Computed values

- m-HfO2(001) on a-SiO2, Si atom (bonded to 4 O at 1.59 to 1.81 Å; 3.5 Å from the defect's centre; 1.8 Å into the amorphous SiO2 from the interface) at an O vacancy with added 2 H (charge +4; 0.5 Å into the amorphous SiO2 from the interface) in a stack: HSE06 ΔSCF (remark: atoms' shifts narrowly missed their lab check; one small model of the interface; atoms move off their sites; the passivant doesn't stay bonded at the defect; the frozen core made Si's shifts 12% too large in test molecules) ΔBE(Si 2p) vs. the interior mean of defect-free amorphous SiO2 1.73 eV
- nitrided Si(001)/SiO2 stack, Si atom (bonded to 2 N at 1.73 to 1.75 Å and 2 Si at 2.34 to 2.36 Å; bonded to the added N; 1.2 Å into the Si from the interface) at a regular Si-Si bond with added NH (charge 0; 0.8 Å into the Si from the interface) in a stack: r2SCAN ΔSCF on HSE06 geometries (remark: atoms' shifts narrowly missed their lab check; one small model of the interface; the frozen core made Si's shifts 12% too large in test molecules) Si 2p binding energy shift with respect to the same atom without the defect 0.31 eV
- SiO2/Si3N4, Si atom (bonded to 3 N at 1.74 to 1.77 Å and 1 Se at 2.19 Å; bonded to the added Se; 6.0 Å into the amorphous Si3N4 from the other interface) at an N dangling bond (backed by two Si) with Se in place of the N (charge 0; 5.6 Å into the amorphous Si3N4 from the interface) in a stack: r2SCAN ΔSCF on HSE06 geometries (remark: atoms' shifts narrowly missed their lab check; one small model of the interface; the frozen core made Si's shifts 12% too large in test molecules) ΔBE(Si 2p) vs. the interior mean of defect-free amorphous Si3N4 0.12 eV
- SiO2/4H-SiC(11-20) stack, Si atom (bonded to 2 O at 1.65 to 1.66 Å, 1 C at 1.89 Å and 1 Si at 2.33 Å; 1.6 Å from the defect's centre; 0.7 Å into the amorphous SiO2 from the interface) at an O vacancy (charge 0; 2.0 Å into the amorphous SiO2 from the interface) in a stack: r2SCAN ΔSCF on HSE06 geometries (remark: atoms' shifts narrowly missed their lab check; one small model of the interface; the frozen core made Si's shifts 12% too large in test molecules; includes this model's interface dipole) Si 2p binding energy shift with respect to the average in the interior of defect-free 4H-SiC 0.83 eV